HfTiSi2 (space group P21/m), -1% uniaxial strain along [010] by DFT-LDA → density of states within about 0.2 eV of the Fermi level 0.278 states/eV per atom, energy relative to the unstrained cell 1.139 meV/atom, uniaxial stress, positive in tension -2.092 GPa
Pd2AuNiGe2 (space group P-6m2), on the lattice of Pd2CoNiGe2 by DFT-LDA → density of states within about 0.2 eV of the Fermi level 0.410 states/eV per atom
Cu<sub>2</sub>LaSi<sub>2</sub> (space group I4/mmm, No. 139), [110] axis strained uniaxially by +1.5% by DFT-LDA → density of states within about 0.2 eV of the Fermi level 0.293 states/eV per atom, energy relative to the unstrained cell 1.918 meV/atom, uniaxial stress, positive in tension 2.238 GPa
AgAuSb<sub>2</sub> (space group Cmmm, No. 65) by DFT (PBE) → density of states within about 0.2 eV of the Fermi level 0.389 states/eV per atom, mean Fermi velocity 12.17 10⁵ m/s
CoGeNiSi (space group P2<sub>1</sub>, No. 4), +2% biaxial strain parallel to (001) by DFT (PBEsol) → density of states within about 0.2 eV of the Fermi level 0.468 states/eV per atom, energy relative to the unstrained cell 7.650 meV/atom, mean in-plane stress, positive in tension 5.259 GPa
Heusler Au<sub>2</sub>InLu by LDA+SOC → density of states within about 0.2 eV of the Fermi level 0.397 states/eV per atom, mean Fermi velocity 8.682 10⁵ m/s
LiS<sub>4</sub>Zr<sub>2</sub> (space group C2/m, No. 12), -1.2% biaxial strain parallel to (100) by MS2 → density of states within about 0.2 eV of the Fermi level 0.318 states/eV per atom
CCo<sub>3</sub>Fe<sub>3</sub>Ga<sub>2</sub> (space group P4mm, No. 99), +1% (001) biaxial strain, out-of-plane dimension fixed by DFT (PBE) → density of states within about 0.2 eV of the Fermi level 0.650 states/eV per atom, spin polarisation near the Fermi level -53.88 %, largest spin moment on one atom 2.505 μB
Fe<sub>5</sub>Mn<sub>2</sub>Pt (space group Amm2, No. 38) by DFT (PBEsol) → density of states within about 0.2 eV of the Fermi level 1.267 states/eV per atom, spin polarisation near the Fermi level 16.75 %, largest spin moment on one atom 2.379 μB
AlB<sub>4</sub>Hf (space group Pmmm, No. 47) by RPBE → density of states within about 0.2 eV of the Fermi level 0.144 states/eV per atom
Nb2BAs (space group P63/mmc), on the lattice of Nb2CAs by r2SCAN meta-GGA → density of states within about 0.2 eV of the Fermi level 0.283 states/eV per atom
ordered Hf<sub>0.5</sub>Ti<sub>0.5</sub>WSi<sub>2</sub> (space group Pmm2, No. 25) by DFT (PBEsol) → density of states within about 0.2 eV of the Fermi level 0.459 states/eV per atom
Ge<sub>2</sub>Si<sub>2</sub>TaW (space group P4mm, No. 99) by SCAN → density of states within about 0.2 eV of the Fermi level 0.225 states/eV per atom
LaMnCo (space group Imma), +3% biaxial strain in the (001) plane, other dimensions held by DFT (PBE) → density of states within about 0.2 eV of the Fermi level 1.017 states/eV per atom, spin polarisation near the Fermi level -23.29 %, largest spin moment on one atom 3.028 μB, energy relative to the unstrained cell 14.75 meV/atom, mean in-plane stress, positive in tension 3.919 GPa
Ga<sub>2</sub>NP (space group R3m, No. 160) by PBE+D3(BJ) → density of states within about 0.2 eV of the Fermi level 0.076 states/eV per atom
B2 nickel monoaluminide, external pressure of 4 GPa by SCAN → density of states within about 0.2 eV of the Fermi level 0.382 states/eV per atom, mean Fermi velocity 7.813 10⁵ m/s
NbS<sub>2</sub>Sn (space group P6<sub>3</sub>/mmc, No. 194), external pressure of 6 GPa by r2SCAN meta-GGA → density of states within about 0.2 eV of the Fermi level 0.287 states/eV per atom
NbRh (space group Pmma, No. 51), [010] axis strained uniaxially by -2% by DFT (PBEsol) → density of states within about 0.2 eV of the Fermi level 0.972 states/eV per atom, mean Fermi velocity 4.203 10⁵ m/s, uniaxial stress, positive in tension -7.366 GPa
CuI2 (space group P42/nmc) by r2SCAN+D4 → density of states within about 0.2 eV of the Fermi level 0.986 states/eV per atom
hcp cobalt metal, initial structure: hcp by DFT (PBE) → density of states within about 0.2 eV of the Fermi level 0.893 states/eV per atom, spin polarisation near the Fermi level -65.70 %, largest spin moment on one atom 1.591 μB [lab value: ordered moment = 1.72 μB (for Co, 0 K, neutron diffraction)]
InPtY (space group P-62m, No. 189) by DFT-LDA → density of states within about 0.2 eV of the Fermi level 0.658 states/eV per atom
H<sub>6</sub>LiPbTi (space group F-43m, No. 216) by DFT (PBE) → density of states within about 0.2 eV of the Fermi level 0.417 states/eV per atom, largest spin moment on one atom 0.236 μB
MoO<sub>6</sub>Te (space group P4/mmm, No. 123), external pressure of 5 GPa by PBE+U (remark: doubtful) → density of states within about 0.2 eV of the Fermi level 0.042 states/eV per atom
Co<sub>3</sub>Pd (space group C2/m, No. 12), nonmagnetic calculation by LDA (VWN) → density of states within about 0.2 eV of the Fermi level 2.462 states/eV per atom, mean Fermi velocity 1.978 10⁵ m/s